With r²SCAN, we obtain for KMgTlSiTe<sub>4</sub> (space group I222) a calculated widest gap near the Fermi level of 1.878 eV and a calculated gap between filled and empty levels of 1.878 eV.